## trigonal ordered In$_{0.5}$Al$_{0.5}$As (space group P$\bar{3}$m1), Sn replacing As, 12.5% Sn doping
r2SCAN results
DOS near E$_{F}$ (about ±0.4 eV): 0.317 states/eV per atom

## trigonal ordered WS$_{0.5}$Se$_{1.5}$ (space group P3m1), neutral W-site vacancy (next to 6 Se), supercell of 24 atoms
r2SCAN results
remark: doubtful: the moment doesn't fit the electron count, so bands are partly filled on this k-mesh
calculated E$_{gap}$ (HOMO-LUMO): 0.000 eV

## orthorhombic TiGeO$_{4}$ (space group Cmmm), (010) face, film 13.0 angstroms in thickness
PBE results
surface energy γ: 0.72 J m-2

## In2BAlN4 (space group I-4)
PBEsol results
calculated maximum bandgap in the neighbourhood of the Fermi energy: 1.436 eV
calculated E$_{gap}$ (HOMO-LUMO): 1.436 eV

## niobium, (111) face, film 6.6 angstroms in thickness
LDA results
work function Φ: 3.88 eV
measured: work function = 4.36 eV (bcc, single crystal, (111) face)

## hexagonal ordered GaTe$_{0.5}$Se$_{0.5}$ (space group P$\bar{6}$m2)
PBE+D3(BJ) results
bulk modulus K: 29 GPa

## monoclinic ordered TiGe$_{0.5}$Si$_{1.5}$ (space group C2), (100) face, film 8.4 angstroms in thickness
PBE results
work function Φ: 4.03 eV

## hexagonal lead bromide (space group P6$_{3}$mc), 2D slab, 1 ML
r²SCAN+rVV10 results
cleavage energy: 0.17 J m-2

## WMoS3Te (space group P3m1)
rev-vdW-DF2 results
lattice parameter a: 3.257 Å
c lattice constant: 12.75 Å

## monoclinic Ta$_{2}$Nb$_{2}$CN$_{3}$ (space group C2/m)
r2SCAN results
calculated E$_{g}$: 0.00 eV

## monoclinic Al$_{2}$B$_{2}$N$_{3}$P (space group Cm), (010) face, film 6.7 angstroms in thickness
r2SCAN results
CBM depth below vacuum: 3.10 eV

## tetragonal NiAg$_{2}$Al$_{3}$ (space group P4/mmm), neutral H at an interstitial site, supercell of 24 atoms
PBE results
DOS near E$_{F}$ (about ±0.4 eV): 0.299 states/eV per atom

## MoSeTe, Br substituting for Te (site 1 of 2) in a sheet, 25% Br
LDA results
remark: doubtful
work function Φ: 5.08 eV

## tetragonal beta-bismuth oxide, (001) face, film 8.3 angstroms in thickness
PBEsol results
calculated E$_{g}$: 1.77 eV
measured: bulk Bi2O3 (β, tetragonal, P-421c): band gap = 2.58 eV

## orthorhombic ordered In$_{0.5}$Al$_{0.5}$N (space group Pmc2$_{1}$)
SevenNet-0 (machine-learned potential) results
ω$_{max}$(Γ) of the simulation cell: 696.7 cm⁻¹

## ZnHg5Te6 (space group P1)
PBEsol results
average volume per atom: 29.2 Å^3/atom

## C16 Zr$_{2}$Rh, Fe replacing Rh, substituted fraction x = 1/8
PET-OMat-S (machine-learned potential) results
ΔE$_{sub}$: 1.18 eV

## orthorhombic In$_{3}$PAsSb (space group Imm2)
PBEsol results
average volume per atom: 29.2 Å^3/atom

## HgCd2S2Se (space group P3m1), (11-20) surface, 6.3 Å film
PET-OMat-S (machine-learned potential) results
surface energy γ: 0.28 J m-2

## PdAg3 (space group I4/mmm), (100) surface, 10.3 Å film
LDA results
remark: doubtful: it includes the strain energy of another functional's geometry
surface energy γ: 1.45 J m-2

## keatite (SiO2) (space group P43212), (001) surface, 4.6 Å film
PBEsol results
IP: 6.62 eV
measured: SiO2 (amorphous): ionisation energy = 9.4 eV

## wurtzite aluminum arsenide, (10$\bar{1}$0) face, film 7.0 angstroms in thickness
r2SCAN results
IP: 5.66 eV
measured: AlAs (F-43m): ionisation energy = 6 eV

## HfTiSi2 (space group P21/m), neutral Ti vacancy, 32-atom cell, from the pure elements
MACE-MPA-0 (machine-learned potential) results
defect formation enthalpy ΔH$_{f}$: 2.96 eV

## Zr3Ta3Al2C4 (space group P-3m1), N substituting for C (site 2 of 2), 25% N
r2SCAN results
lattice parameter a: 3.183 Å
c lattice constant: 19.52 Å
⟨d⟩ from the doped site to its 6 NNs: 2.272 Å
ΔV$_{atom}$/V$_{atom}$: -1.331 %

## trigonal HfZrS$_{3}$Te (space group P3m1), Nb replacing Hf, substituted fraction x = 1/4
r²SCAN+D3(BJ) results
remark: doubtful
DOS near E$_{F}$ (about ±0.4 eV): 0.282 states/eV per atom

## cubic ordered Sn$_{0.125}$Si$_{0.875}$ (space group P$\bar{4}$3m), In replacing Si (next to 4 Si), substituted fraction x = 1/28
PBEsol results
remark: doubtful
ΔE$_{sub}$: 0.83 eV

## tetragonal zirconia, (100) face, film 9.0 angstroms in thickness
BLYP results
CBM depth below vacuum: 2.07 eV
measured: ZrO2 (phase not stated): electron affinity = 2.5 eV

## trigonal In$_{5}$BN$_{4}$P$_{2}$ (space group P3m1), Sn replacing In (site 1 of 5), substituted fraction x = 1/15
LDA results
remark: doubtful: it includes the strain energy of another functional's geometry
ΔE$_{sub}$: 0.67 eV

## monoclinic Cd$_{5}$HgS$_{6}$ (space group Cm)
PBE0@PBE results
calculated direct band gap: 2.419 eV

## orthorhombic VWGe$_{2}$Si$_{2}$ (space group Amm2), neutral Si-on-W antisite defect, 36 atoms per supercell, pure elements as reference
PBE results
defect formation enthalpy ΔH$_{f}$: 3.44 eV

## platinum, neutral H at an interstitial site, 27 atoms per supercell, pure elements as reference
AM05 results
remark: doubtful: it includes the strain energy of another functional's geometry
defect formation enthalpy ΔH$_{f}$: 0.38 eV

## Ge3Si6C (space group Cm), neutral H interstitial, 30-atom cell
PBEsol results
remark: doubtful
total spin moment m$_{s}$ of the cell: 0.408 Bohr magnetons
max. atomic spin moment m$_{s}$: 0.060 Bohr magnetons